First-principles data

Compound, Symmetry, Method, Computed band gap [eV], measured
tantalum digermanide, #70, r²SCAN, 0.00, "TaGe2 (phase not stated): band gap 0 eV (metallic, no gap)"
Sc₂Co₃Ga, #164, r²SCAN, 0.00, -
Ca3MnN3, P63/m, r²SCAN, 0.27, -
MoTe₂OF₅, #2, HSE, 1.67, -
Li₂Pt₂In, #166, r2SCAN+rVV10, 0.00, -
Y₉Pd₆H, #146, r²SCAN, 0.00, -
Rb₅C₆, #20, r2SCAN+rVV10, 0.00, -
La₃O₃(O₂)₂, #11, HSE, 0.42, -